Simulation summary

[LDA] Li5PS4Cl2 (Amm2), +0.75% uniaxial strain along [010]: E_strained − E_unstrained = 0.070 meV atom⁻¹, stress along the uniaxial loading direction (positive for tension) = 0.295 GPa
[Stillinger-Weber (force field)] ordered Hg0.5Cd0.5Se (P3m1), +4.5% shear deformation between [1-100] and [0001]: E_strained − E_unstrained = 3.913 meV atom⁻¹, shear stress τ = 0.994 GPa
[LDA] CrMoSr2O6 (P4/mmm), biaxially strained by +1% in the (001) plane (remark: not the ground state; doubtful): E_strained − E_unstrained = 2.469 meV atom⁻¹
[PET-OMAD-S (machine-learned potential)] ordered Cd0.25Zn0.75O (Amm2), biaxially strained by +1% in the (001) plane, cell otherwise fixed: E_strained − E_unstrained = 2.122 meV atom⁻¹, direction-averaged in-plane stress σip (positive for tension) = 2.589 GPa
[MACE-MPA-0 (machine-learned potential)] AlAuNi2Sb2 (R3m), biaxially strained by -1.2% in the (0001) plane: E_strained − E_unstrained = 2.024 meV atom⁻¹, direction-averaged in-plane stress σip (positive for tension) = -1.495 GPa
[MACE-MPA-0 (machine-learned potential)] Nb2ScYO8 (P2), biaxially strained by +1.5% in the (001) plane: E_strained − E_unstrained = 3.927 meV atom⁻¹, direction-averaged in-plane stress σip (positive for tension) = 3.263 GPa
[SevenNet-0 (machine-learned potential)] InSc3YN5 (R3m), biaxially strained by +3.6% in the (0001) plane, cell otherwise fixed: E_strained − E_unstrained = 41.17 meV atom⁻¹, direction-averaged in-plane stress σip (positive for tension) = 13.78 GPa
[PBE+D3(BJ)] ScLiS2 (P3m1), biaxially strained by -1% in the (0001) plane: E_strained − E_unstrained = 1.207 meV atom⁻¹, direction-averaged in-plane stress σip (positive for tension) = -0.854 GPa
[r²SCAN+D4] wurtzite AlAs (P63mc), -2.4% uniaxial strain along [11-20]: E_strained − E_unstrained = 5.109 meV atom⁻¹, stress along the uniaxial loading direction (positive for tension) = -3.036 GPa
[PET-MAD-S 1.6 (machine-learned potential)] PbCsBrCl2 (P4/mmm), +1.5% strain applied along the [001] axis: E_strained − E_unstrained = 1.211 meV atom⁻¹, stress along the uniaxial loading direction (positive for tension) = 0.672 GPa
[rigid-ion Morse (force field)] TiMg2GeO6 (R3), biaxially strained by +3.6% in the (0001) plane, cell otherwise fixed: E_strained − E_unstrained = 36.93 meV atom⁻¹, direction-averaged in-plane stress σip (positive for tension) = 14.84 GPa
[optB88-vdW] cubic lanthanum titanium trioxide (Pm-3m), biaxially strained by +2.4% in the (001) plane (remark: doubtful): E_strained − E_unstrained = 13.29 meV atom⁻¹
[PET-MAD-S 1.6 (machine-learned potential)] ordered ZnSe0.5Te0.5 (R3m), biaxially strained by -1.2% in the (0001) plane: E_strained − E_unstrained = 2.476 meV atom⁻¹, direction-averaged in-plane stress σip (positive for tension) = -1.344 GPa
[PET-OMat-S (machine-learned potential)] calcite-type cadmium carbonate, biaxially strained by -3.6% in the (10-10) plane, cell otherwise fixed: E_strained − E_unstrained = 21.62 meV atom⁻¹, direction-averaged in-plane stress σip (positive for tension) = -8.715 GPa
[PET-OMAD-S+D3(BJ) (machine-learned potential)] demicheleite-(I) (bismuth sulfide iodide) (Pnma), -3% strain applied along the [100] axis: E_strained − E_unstrained = 3.492 meV atom⁻¹, stress along the uniaxial loading direction (positive for tension) = -1.398 GPa
[PET-MAD-S 1.6 (machine-learned potential)] ordered Ta0.75Nb0.25Ni2 (P3m1), +4.5% shear deformation between [0001] and [1-100]: E_strained − E_unstrained = 5.440 meV atom⁻¹, shear stress τ = 3.082 GPa
[PBE] In2BiSbTe6, freestanding sheet, +1% uniaxial strain along the shortest lattice vector: E_strained − E_unstrained = 0.436 meV atom⁻¹, uniaxial membrane stress (negative in compression) = 0.299 N/m
[LAK] MoS2, sheet, +4% biaxial strain in its plane: E_strained − E_unstrained = 45.70 meV atom⁻¹, average in-plane stress σ2D (+ tensile, − compressive) = 5.708 N/m
[PBE+D3(BJ)] WSnS4 (P-6m2), +2.4% biaxial strain in the (0001) plane, other dimensions held: E_strained − E_unstrained = 16.43 meV atom⁻¹, direction-averaged in-plane stress σip (positive for tension) = 5.452 GPa
[PET-OMAD-S (machine-learned potential)] ordered AlP0.5Sb0.5 (R3m), biaxially strained by -1.6% in the (11-20) plane: E_strained − E_unstrained = 4.711 meV atom⁻¹, direction-averaged in-plane stress σip (positive for tension) = -1.954 GPa
[PET-MAD-S 1.6 (machine-learned potential)] Zr5Al2C3 (R-3m), -0.5% biaxial strain in the (0001) plane: E_strained − E_unstrained = 0.815 meV atom⁻¹, direction-averaged in-plane stress σip (positive for tension) = -1.597 GPa
[PET-OMat-S (machine-learned potential)] Pd3Co7 (P3m1), -0.5% strain applied along the [1-100] axis: E_strained − E_unstrained = 0.227 meV atom⁻¹, stress along the uniaxial loading direction (positive for tension) = -1.168 GPa
[PBE] ZrO2 (P42/nmc), -1.5% biaxial strain in the (001) plane: E_strained − E_unstrained = 8.893 meV atom⁻¹, direction-averaged in-plane stress σip (positive for tension) = -8.255 GPa
[PET-OMat-S+D3(BJ) (machine-learned potential)] AlGaIn4Sb6 (Cm), +3% [100] uniaxial strain, lateral dimensions fixed: E_strained − E_unstrained = 5.651 meV atom⁻¹, stress along the uniaxial loading direction (positive for tension) = 1.799 GPa